CH₂C(O)CHCHCHCH(ads) → CH₂C(O)CHCCHCH(ads) + H(ads) on the Rh(111) surface by optB88-vdW//rev-vdW-DF2 (remark: the same calculation in rev-vdW-DF2 missed its lab check) -> activation energy (E_a) relative to the adsorbed reactant state 0.58 eV
the reaction Zn(Me-amd)* → Zn* + Me-amd* on Cu(111), Me-amd: N,N'-dimethylacetamidinate by rev-vdW-DF2 (remark: this method missed its lab check; the saddle has no imaginary mode on a rigid slab) -> activation energy (E_a) relative to the adsorbed reactant state 0.05 eV
reaction C2H2* → 2 CH* on Ir(111) precovered with 7.8 CH per nm², simulation cell of 1.03 nm² in the surface plane by r2SCAN+rVV10//rev-vdW-DF2 (remark: the same calculation in rev-vdW-DF2 missed its lab check on clean surfaces' barriers; the barrier may be too high, as the path starts above the reactants' lowest state) -> activation energy (E_a) relative to the adsorbed reactant state 1.20 eV, activation barrier for the back reaction starting from separately adsorbed products 1.37 eV
the reaction CHCCHCHCCH* → CHCCHCHCC* + H* on Ru(10-11) by rev-vdW-DF2 (remark: this method missed its lab check) -> activation energy (E_a) relative to the adsorbed reactant state 0.59 eV, apparent activation energy relative to the gas-phase reactant -6.25 eV